DFT results

crystal & theory & remark & E_a from the adsorbed reactant [eV] & E_TS relative to the gas-phase reactant [eV] \\
\hline
surface decomposition of SiF3I* to SiF3* + I* on the Si termination of TiSi2(111) in the C54 phase & r2SCAN+rVV10//rev-vdW-DF2 & the same calculation in rev-vdW-DF2 missed its lab check & 0.33 & -0.01 \\